Re on In's site in zinc-blende InP (F-43m) (neutral, 1e20 defects/cm³, 300 K, relaxation-time approximation) was studied in r2SCAN + T-matrix and Boltzmann transport (remark: this method missed its lab check), where its phonon frequency (below which 50% of the heat is carried) equals 1.3 THz and its phonon mean free path (below which 50% of the heat is carried) equals 520 nm.
Within PBEsol (partly with r2SCAN force constants) + T-matrix and Boltzmann transport, substitutional Zn on the Si site (ZnSi) in 4H-silicon carbide (4H polytype, hexagonal (h) Si site, charge -2, no free-carrier scattering, 1e20 defects/cm³, 300 K, relaxation-time approximation) (remark: the same calculation in r2SCAN missed its lab check on dopants that give free carriers; the defect's scattering is probably a little low; from a small supercell, whose images affect the defect strongly) is found to have a phonon frequency (below which 50% of the heat is carried) of 2.6 THz and a phonon mean free path (below which 50% of the heat is carried) of 1300 nm.
Within PBEsol (partly with r2SCAN force constants) + T-matrix and Boltzmann transport, Si on N's site in BN (F-43m) (charge +2, 3 unpaired electrons, no free-carrier scattering, 1e20 defects/cm³, 300 K, relaxation-time approximation) (remark: the same calculation in r2SCAN missed its lab check on dopants that give free carriers; the defect's scattering is probably a little low; leaves out scattering by the defect's spin or reorientation; from a small supercell, whose images affect the defect strongly) is found to have a phonon frequency (below which 50% of the heat is carried) of 6.4 THz and a phonon mean free path (below which 50% of the heat is carried) of 460 nm.
Substitutional Ca on the Zn site (CaZn) in rhombohedral indium gallium zinc oxide (ZnInGaO4) (R3m) (ordered model, neutral, 1e20 defects/cm³, 300 K, relaxation-time approximation) was studied in PBEsol (partly with r2SCAN force constants) + T-matrix and Boltzmann transport (remark: the same calculation in r2SCAN missed its lab check; the real, disordered material conducts heat much less well), where its phonon frequency (below which 50% of the heat is carried) equals 1.6 THz and its phonon mean free path (below which 50% of the heat is carried) equals 210 nm.
Within HSE06 (partly with r2SCAN force constants) + T-matrix and Boltzmann transport, Si on Ga's site in β-Ga2O3 (C2/m) (tetrahedral Ga site, charge +1, no free-carrier scattering, 1e20 defects/cm³, 300 K, relaxation-time approximation) (remark: the same calculation in r2SCAN missed its lab check on dopants that give free carriers; the defect's scattering is probably a little low) is found to have a phonon frequency (below which 50% of the heat is carried) of 2.1 THz and a phonon mean free path (below which 50% of the heat is carried) of 77 nm.
Substitutional C on the Hf site (CHf) in monoclinic hafnia (P2_1/c) (neutral, C relaxed off the site, like an interstitial beside a vacancy, 1e20 defects/cm³, 300 K, relaxation-time approximation) was studied in r2SCAN + T-matrix and Boltzmann transport (remark: this method missed its lab check; the host's anharmonic force constants fit less well than usual), where its phonon frequency (below which 50% of the heat is carried) equals 2.1 THz and its phonon mean free path (below which 50% of the heat is carried) equals 32 nm.
Substitutional As on the N site (AsN) in 2H-aluminum nitride (neutral, 1e20 defects/cm³, 300 K, relaxation-time approximation) was studied in HSE06 (partly with r2SCAN force constants) + T-matrix and Boltzmann transport (remark: the same calculation in r2SCAN missed its lab check), where its phonon frequency (below which 50% of the heat is carried) equals 3.9 THz and its phonon mean free path (below which 50% of the heat is carried) equals 130 nm.
Within r2SCAN + T-matrix and Boltzmann transport, substitutional Gd on the Ga site (GdGa) in ZB gallium(III) arsenide (neutral, 1e20 defects/cm³, 300 K, relaxation-time approximation) (remark: this method missed its lab check) is found to have a phonon frequency (below which 50% of the heat is carried) of 2.3 THz and a phonon mean free path (below which 50% of the heat is carried) of 78 nm.
Substitutional Te (TeGe) in α-germanium (charge +2, no free-carrier scattering, 1e20 defects/cm³, 300 K, relaxation-time approximation) was studied in HSE06 (partly with r2SCAN force constants) + T-matrix and Boltzmann transport (remark: the same calculation in r2SCAN missed its lab check on dopants that give free carriers; from a small supercell, whose images affect the defect strongly), where its phonon frequency (below which 50% of the heat is carried) equals 1.1 THz and its phonon mean free path (below which 50% of the heat is carried) equals 780 nm.
Within HSE06 (partly with r2SCAN force constants) + T-matrix and Boltzmann transport, substitutional Bi (BiSi) in diamond cubic silicon (Fd-3m) (charge +1, no free-carrier scattering, 1e20 defects/cm³, 300 K, relaxation-time approximation) (remark: the same calculation in r2SCAN missed its lab check on dopants that give free carriers; from a small supercell, whose images affect the defect strongly) is found to have a phonon frequency (below which 50% of the heat is carried) of 3.7 THz and a phonon mean free path (below which 50% of the heat is carried) of 77 nm.
Within PBEsol (partly with r2SCAN force constants) + T-matrix and Boltzmann transport, interstitial Cl in C (Fd-3m) (charge +1, no free-carrier scattering, 1e20 defects/cm³, 300 K, relaxation-time approximation) (remark: the same calculation in r2SCAN missed its lab check on dopants that give free carriers; from a small supercell, whose images affect the defect strongly) is found to have a phonon frequency (below which 50% of the heat is carried) of 5.1 THz and a phonon mean free path (below which 50% of the heat is carried) of 570 nm.
Within PBEsol (partly with r2SCAN force constants) + T-matrix and Boltzmann transport, substitutional As on the Al site (AsAl) in alpha-aluminum oxide (charge +2, no free-carrier scattering, 1e20 defects/cm³, 300 K, relaxation-time approximation) (remark: the same calculation in r2SCAN missed its lab check on dopants that give free carriers; the defect's scattering is probably a little low) is found to have a phonon frequency (below which 50% of the heat is carried) of 4.2 THz and a phonon mean free path (below which 50% of the heat is carried) of 52 nm.
Zr on Al's site in zinc-blende AlAs (F-43m) (charge +1, no free-carrier scattering, 1e20 defects/cm³, 300 K, relaxation-time approximation) was studied in PBEsol (partly with r2SCAN force constants) + T-matrix and Boltzmann transport (remark: the same calculation in r2SCAN missed its lab check on dopants that give free carriers; the defect's scattering is probably a little low), where its phonon frequency (below which 50% of the heat is carried) equals 1.6 THz and its phonon mean free path (below which 50% of the heat is carried) equals 110 nm.
Within HSE06 (partly with r2SCAN force constants) + T-matrix and Boltzmann transport, substitutional Zr on the Ga site (ZrGa) in wurtzite gallium(III) nitride (charge +1, no free-carrier scattering, 1e20 defects/cm³, 300 K, relaxation-time approximation) (remark: the same calculation in r2SCAN missed its lab check on dopants that give free carriers; the defect's scattering is probably a little low; from a small supercell, whose images affect the defect strongly) is found to have a phonon frequency (below which 50% of the heat is carried) of 2.5 THz and a phonon mean free path (below which 50% of the heat is carried) of 470 nm.
Substitutional Zn on the Mg site (ZnMg) in periclase (magnesia) (neutral, 1e20 defects/cm³, 300 K, relaxation-time approximation) was studied in HSE06 (partly with r2SCAN force constants) + T-matrix and Boltzmann transport (remark: the same calculation in r2SCAN missed its lab check), where its phonon frequency (below which 50% of the heat is carried) equals 6.7 THz and its phonon mean free path (below which 50% of the heat is carried) equals 29 nm.
Interstitial Li in wurtzite ZnO (P63mc) (charge +1, no free-carrier scattering, 1e20 defects/cm³, 300 K, relaxation-time approximation) was studied in r2SCAN + T-matrix and Boltzmann transport (remark: this method missed its lab check on dopants that give free carriers; the defect's scattering is probably a little low), where its phonon frequency (below which 50% of the heat is carried) equals 1.9 THz and its phonon mean free path (below which 50% of the heat is carried) equals 140 nm.
Within HSE06 (partly with r2SCAN force constants) + T-matrix and Boltzmann transport, Cu in an interstitial position (Cu_{i}) in bixbyite indium(III) oxide (charge +1, no free-carrier scattering, 1e20 defects/cm³, 300 K, relaxation-time approximation) (remark: the same calculation in r2SCAN missed its lab check on dopants that give free carriers; the defect's scattering is probably a little low) is found to have a phonon frequency (below which 50% of the heat is carried) of 1.3 THz and a phonon mean free path (below which 50% of the heat is carried) of 84 nm.